Simulation summary

1. amorphous HfO2 with 6.7 OH per nm², (cyclopentadienyl)tris(dimethylamido)hafnium adsorbed on a full inhibitor layer of 1,3-dimethylimidazol-2-ylidene (bound by IMe + H* → C5H9N2*; 0.8 per nm²), 1.19 nm² cell, gas at 10 Pa: transition-state theory on HSE06-D3(BJ)//r²SCAN+rVV10 (remark: not checked against measurements; it binds more strongly between the inhibitors; one patch of a glass that a learned potential made; with estimated vibrations) log10 of the fractional coverage of physisorbed or chemisorbed intact molecules in equilibrium with the gas at 250 °C, not counting reactions -6.1
2. wurtzite CoO(0001) with 5.7 bridging OH per nm² (a model of cobalt's native oxide), carrying the product of Ru(dmbd)(CO)3 → Ru(dmbd)(CO)2* + CO, reaction Ru(dmbd)(CO)2* + H2 → Ru(dmbd)(CO)(H2)* + CO, 1.40 nm² cell, gas at 10 Pa: transition-state theory on rev-vdW-DF2//r²SCAN+rVV10 (remark: not checked against measurements; a higher saddle may lie on the way; a lower path may exist; other bonds change too; the ligand could probably leave far faster unaided; this method nearly closes the oxide's gap; with estimated vibrations) log₁₀ of the net reaction rate per surface site (s⁻¹) at 150 °C, side reactions ignored -11.2, log₁₀ of the net reaction rate per surface site (s⁻¹) at 250 °C, side reactions ignored -8.0, log₁₀ of the net reaction rate per surface site (s⁻¹) at 350 °C, side reactions ignored -5.8, log₁₀ of the net reaction rate per surface site (s⁻¹) at 450 °C, side reactions ignored -4.3
3. bare TiN(100), reaction C2F3O2* + H2 → CF3COOH + H* at a full inhibitor layer of CF3COOH (bound by CF3COOH → C2O2F3* + ½ H2; 5.6 per nm²), 1.78 nm² cell: rev-vdW-DF2//r²SCAN+rVV10 (remark: r2SCAN+rVV10 missed its lab check on layers' densities and losses) final-state energy with products adsorbed, relative to reactants at infinite separation 1.58 eV, reaction energy to the fully separated products, referenced to the separated reactants 2.64 eV, ΔE_des (gaseous product) 1.06 eV
4. bare Ru(0001), reaction HfCp2Me2 → C12H15Hf* + H* (by C-H scission; HfCp2Me2 = bis(cyclopentadienyl)dimethylhafnium) at a full inhibitor layer of butanethiol (bound by BuSH → C4H9S* + ½ H2; 5.7 per nm²), 1.57 nm² cell, gas at 10 Pa: transition-state theory on r²SCAN+rVV10 (remark: not checked against measurements; from a constrained structure, not a true saddle; the inhibitors move aside, over an unknown barrier; with estimated vibrations) Arrhenius Ea of the reaction from the adsorbed state at 250 °C 5.16 eV, log10 of the first-order pre-exponential factor for reaction of the adsorbed species in s⁻¹ at 250 °C 10.6, log10 of the first-order rate constant for reaction of the adsorbed species, in s⁻¹, at 250 °C -39.2, log10 γ (γ = reaction probability per collision) at 250 °C -52.7
5. SiO2 (amorphous, dried, strained exposed Si, 1.4 free OH/nm²), reaction Mo(PhEt)2 → Mo(PhEt)* + PhEt (with further changes of bonds; Mo(PhEt)2 = bis(ethylbenzene)molybdenum), 10 Pa gas pressure, 1.45 nm² cell: transition-state theory on optB88-vdW//r²SCAN+rVV10 (remark: r2SCAN+rVV10 missed its lab check on sticking probabilities; a lower path may exist; a spin crossing wasn't calculated; one patch of a glass that a learned potential made; other bonds change too; the path was followed in a higher electronic state; the saddle may be that of another motion; the slab has a lower form) log₁₀ of the net reaction rate per surface site (s⁻¹) at 150 °C, side reactions ignored 0.7, log₁₀ of the net reaction rate per surface site (s⁻¹) at 250 °C, side reactions ignored 0.4, log₁₀ of the net reaction rate per surface site (s⁻¹) at 350 °C, side reactions ignored 0.2, log₁₀ of the net reaction rate per surface site (s⁻¹) at 450 °C, side reactions ignored 0.0
6. bare cubic TaN(100), distorted, reaction MoO2Cl2 → MoO2Cl* + Cl* at a full inhibitor layer of pyridine (bound by pyridine → C5H4N* + ½ H2; 5.2 per nm²), 1.54 nm² cell, gas at 10 Pa: transition-state theory on optB88-vdW//r²SCAN+rVV10 (remark: not checked against measurements; the adsorbed precursor is ionized, so this holds only at about one per cell; the ideal slab's distortion is peculiar to this cell; the reference layer relaxed to a lower form; with estimated vibrations) log10 of the first-order rate constant for reaction of the adsorbed species, in s⁻¹, at 400 °C -11.5
7. Si0.5Ge0.5(100) surface with each dimer's Si bearing OH and its Ge bearing H, on alternate sides of the dimer row, HfCl4 adsorbed on a full inhibitor layer of (dimethylamino)trimethylsilane (bound by SiMe3(NMe2) + H* → SiC3H9* + C2H7N; 3.3 per nm²), less one molecule per cell,, slab cell with a surface area of 1.22 nm²: transition-state theory on optB88-vdW//r²SCAN+rVV10 (remark: not checked against measurements; one random arrangement of the alloy; with estimated vibrations) Arrhenius activation energy of molecular desorption at 250 °C 1.14 eV, decadic logarithm of the molecular desorption rate constant in s⁻¹ at 150 °C 4.3, decadic logarithm of the molecular desorption rate constant in s⁻¹ at 250 °C 6.9, decadic logarithm of the molecular desorption rate constant in s⁻¹ at 350 °C 8.7
8. bare Cu(111), reaction TiBr4 → TiBr3* + Br* at a full inhibitor layer of aniline (bound by aniline → C6H6N* + ½ H2; 5.4 per nm²), less one molecule per cell,, 1.48 nm² cell: optB88-vdW//r²SCAN+rVV10 (remark: not checked against measurements; an inhibitor lifts off the surface, over an unknown barrier; from a constrained structure, not a true saddle; includes a rearrangement of the surface; the inhibitors move aside, over an unknown barrier; the top may be a constrained point on the way into the layer) TS energy relative to separated reactants 0.38 eV, shift of the transition-state energy by the inhibitor, inhibited less uninhibited surface, each at its best site 1.58 eV
9. bare W(110), reaction HfCp(OMe)3 → Hf(C5H5)(OMe)2* + OMe* (HfCp(OMe)3 = (cyclopentadienyl)trimethoxohafnium) at a full inhibitor layer of butanethiol (bound by BuSH → C4H9S* + ½ H2; 6.1 per nm²), 1.48 nm² cell, gas at 10 Pa: transition-state theory on optB88-vdW//r²SCAN+rVV10 (remark: not checked against measurements; from a constrained structure, not a true saddle; the final products' energy is unknown; the inhibitors move aside, over an unknown barrier; with estimated vibrations) log₁₀ of the net reaction rate per surface site (s⁻¹) at 150 °C, side reactions ignored -93.0, log₁₀ of the net reaction rate per surface site (s⁻¹) at 250 °C, side reactions ignored -76.5, log₁₀ of the net reaction rate per surface site (s⁻¹) at 350 °C, side reactions ignored -65.2
10. amorphous MoO3 with 4.1 OH/nm² (model of the native oxide on Mo), HfCl4 adsorbed on a full inhibitor layer of bis(dimethylamino)dimethylsilane (bound by SiMe2(NMe2)2 + H* → SiC4H12N* + C2H7N; 2.0 per nm²), less one molecule per cell,, 10 Pa gas pressure, 1.46 nm² cell: transition-state theory on optB88-vdW//r²SCAN+rVV10 (remark: not checked against measurements; one patch of a glass that a learned potential made; with estimated vibrations) log10 of the fractional coverage of physisorbed or chemisorbed intact molecules in equilibrium with the gas at 250 °C, not counting reactions -1.4
11. disordered RuO2 layer on Ru(0001), with 3.8 OH per nm² (a model of ruthenium's native oxide), tricarbonyl(trimethylenemethane)ruthenium adsorbed on a full inhibitor layer of acetylacetone (enol) (bound by Hacac + OH* → C5H7O2* + H2O; 2.5 per nm²), less one molecule per cell,, 1.57 nm² cell: optB88-vdW//r²SCAN+rVV10 (remark: not checked against measurements; its electronic state is in doubt; one patch of a glass that a learned potential made) molecular ΔE_ads (negative for binding) -1.05 eV